C on Al's site in α-Al2O3 (R-3c) (charge +3, spin 1, about C1 symmetry, nucleus: O with 4 Al at 1.87 to 2.06 Å, 2.44 Å from the atom with the most spin) was studied in PBEsol on HSE06 geometries, where its ¹⁷O A_iso equals -7.10 MHz, its ¹⁷O dipolar hyperfine coupling T (A∥ = a_iso + 2T) equals -15.7 MHz and its N↑ − N↓ in the atom's Voronoi cell equals 0.195 electrons.
A Hf_i center in monoclinic hafnium(IV) oxide (charge +1, spin 1/2, about C1 symmetry, nucleus: O with 4 Hf at 2.11 to 2.25 Å, 2.24 Å from the atom with the most spin) was studied in DD-PBE0 on HSE06 geometries, where its ¹⁷O A_iso equals -4.99 MHz, its ¹⁷O dipolar hyperfine coupling T (A∥ = a_iso + 2T) equals -2.12 MHz, its electric quadrupole interaction constant eQV_zz/h of O-17 equals 2.19 MHz and its N↑ − N↓ in the atom's Voronoi cell equals 0.036 electrons.